Computed values

hydrogen-terminated Si(001)-2×1 surface, in-plane strain +1.5% (positive = tensile), reaction SiCl2(g) + H* → SiHCl2* (insertion in a surface bond) at a surface Si atom, surface supercell of 2.44 nm²; transition-state theory on ωB97M-V//r2SCAN+rVV10 (remark: not checked against measurements); log10 of the rate constant of crossing the barrier in s⁻¹ (from the adsorbed state, 800 °C): 8.4; log10 of the rate constant of crossing the barrier in s⁻¹ (from the adsorbed state, 1000 °C): 9.0
α-cristobalite SiO2(101) with 4.9 single silanols per nm², reaction O-H* + AlHMe2 → O-AlMe2* + H2 (first ligand exchange), 1.63 nm² cell; transition-state theory on r2SCAN+rVV10 (remark: this method missed its lab check on barriers); log10 of the rate constant of crossing the barrier in s⁻¹ (from the adsorbed state, 100 °C): 5.8; log10 of the rate constant of crossing the barrier in s⁻¹ (from the adsorbed state, 200 °C): 7.2; log10 of the rate constant of crossing the barrier in s⁻¹ (from the adsorbed state, 300 °C): 8.2; log10 of the rate constant of crossing the barrier in s⁻¹ (from the adsorbed state, 400 °C): 8.9
H-covered Si(001)-2×1, with its top layer of Ge, reaction H* + H* → H2(g) (recombinative desorption; both atoms leave one Ge atom) with both atoms from the first of two neighbouring top atoms that aren't dimerised (GeH-H and GeH-H), surface supercell of 2.36 nm²; transition-state theory on rev-vdW-DF2//r2SCAN+rVV10 (remark: r2SCAN+rVV10 missed its lab check on barriers); log10 of the rate constant of crossing the barrier in s⁻¹ (400 °C): 2.7; log10 of the rate constant of crossing the barrier in s⁻¹ (600 °C): 5.3; log10 of the rate constant of crossing the barrier in s⁻¹ (800 °C): 6.9; log10 of the rate constant of crossing the barrier in s⁻¹ (1000 °C): 8.0